{"formula": "2-atom ruthenium nucleus on the clean monoclinic WO₃(001) surface", "case": "most favorable stacked or standing-up configuration", "xc": "r2SCAN+rVV10", "remark": "may include a change of the surface itself; an atom lies within the surface", "shortest Ru-Ru distance within the cluster [Å]": 2.24, "shortest distance to a surface O atom [Å]": 1.95, "net Bader charge on the cluster [e]": 1.41, "net Hirshfeld spin moment on the cluster [μB]": 3.7, "adhesion energy against the free cluster frozen in this shape (positive if bound) [eV]": 4.30}